First-principles data

[r2SCAN+D3(BJ)] W4As4I3Br [Pm]: density ρ = 9.118 g cm⁻³, average nearest-neighbor distance = 2.618 angstrom, a-axis lattice constant = 6.179 angstrom, unit-cell parameter b = 3.397 angstrom, c lattice constant = 12.98 angstrom, ∠(a, c) of the conventional cell = 90.64 degrees